Task: estimate the diffusion Monte Carlo result for antifluorite sodium telluride (geometry from r2SCAN plus rVV10 nonlocal correlation).
Answer: cohesive energy 2.69 eV per atom
Experimentally, Na2Te (Fm-3m) has a cohesive energy of 2.52 eV per atom (heats of formation).

Q: What does r2SCAN+D3 give for the sodium vanadium oxide NaV<sub>2</sub>O<sub>4</sub> (C2/c, No. 15)?
A: The lattice constant a is 11.597 Å, the lattice constant b is 5.743 Å, the lattice constant c is 5.044 Å and the cell angle β is 107.52 degrees.